When O6 Ti2 Zr1 (Cm) is calculated with r2SCAN+D3(BJ), the lowest Γ-point phonon frequency excluding acoustic modes (imaginary reported as negative) is 105.7 cm⁻¹, the mean electronic dielectric constant ε_∞ is 5.393 and the n_avg (long-wavelength limit, mean over directions) is 2.322.
When PbSn4Se5 (R-3m) is calculated with BEEF-vdW (remark: without LO-TO splitting), the highest Γ-point phonon frequency is 148 cm⁻¹.